Calculated properties

Compound & Symmetry & System & Functional & Remark & Result \\
\hline
AlZn$_{3}$Ag$_{3}$ & P6$_{3}$/m & - & BEEF-vdW & doubtful: it includes the strain energy of another functional's geometry & ΔH$_{f}$ 0.00 eV per atom \\
ordered CoNiGe$_{0.5}$Si$_{1.5}$ & Fmm2 & - & PET-OMat-S (machine-learned potential) & doubtful: it relaxed to a cell whose proportions differ from the given one's by over 8% & lowest ω$_{opt}$(Γ) (< 0 if imaginary) -39.95 cm⁻¹ \\
AgNCO & P2$_{1}$/m & substitutional phosphorus impurity at the oxygen site ($\mathrm{P_{O}}$), 1 in every 8 substituted & LDA & doubtful: it includes the strain energy of another functional's geometry & substitution energy E$_{sub}$ 1.64 eV \\
Al2Si2O7 & C2/m & (010) surface, 8.1 Å film & GGA-PBEsol & - & EA 3.07 eV \\
Sc4Pt2PdCu & R-3m & Ag substituting for Pt, 1 in 8 & PET-OMat-S (machine-learned potential) & - & substitution energy E$_{sub}$ 2.07 eV \\
SnGe$_{2}$ & I4$_{1}$/amd & substitutional indium impurity at the tin site ($\mathrm{In_{Sn}}$), 1 in every 10 substituted & r²SCAN & - & electronic density of states near the Fermi level (within about 0.4 eV) 0.153 states/eV per atom \\
ordered Cd$_{0.75}$Hg$_{0.25}$Se$_{0.25}$Te$_{0.75}$(010) & Cm & 9.1 Å thick & HSE06 & - & EA 3.95 eV \\
SnGaMg$_{2}$Sr$_{2}$ & P2$_{1}$/m & - & r²SCAN & - & ρ 3.924 g/cc; avg. NN distance r$_{NN}$ 3.065 Å; lattice constant a 9.179 Å; lattice parameter b 4.688 Å; c-axis lattice parameter 9.226 Å; β angle of the conventional unit cell 118.5 ° \\